Calculated properties

HISS predicts that WAl$_{5}$ [R32] (+3.6% uniaxial strain along [1-100]) has a calculated band-gap energy of 0.00 eV.